DFT results

* rhombohedral CaHgBr2 (R-3m): HSE12s+SOC calculated band gap 3.45 eV
* In5GaP2As4 (P3m1): DFT-HSE06 calculated widest gap near the Fermi level 0.456 eV, calculated gap between filled and empty levels 0.456 eV
* orthorhombic Pd3S (Cmcm), (100)-oriented surface, 3.7 Å film: DFT-r2SCAN work function 4.31 eV
* CoPtPdCu (P4mm), Li substituting for Cu, 1 in 8: PBEsol+DMFT largest lasting moment of a d shell in the paramagnet 1.813 μB, largest instantaneous moment of a d shell 1.974 μB
* orthorhombic Ba2AuSe (Cmcm), (001)-oriented surface, 11.8 Å film: DFT-r2SCAN density of states within about 0.2 eV of the Fermi level 0.655 states/eV per atom
* Cu2Zn3 (Fdd2), (100) surface, 4.3 Å film: BEEF-vdW work function 4.67 eV
* hexagonal Ti4GaSn (P-6m2): DFT-r2SCAN lattice constant a 4.622 Å, lattice constant c 5.552 Å
* monoclinic HgZn3Te4 (Cm), (010)-oriented surface, 10.9 Å film: Stillinger-Weber (force field) surface energy 0.63 J/m2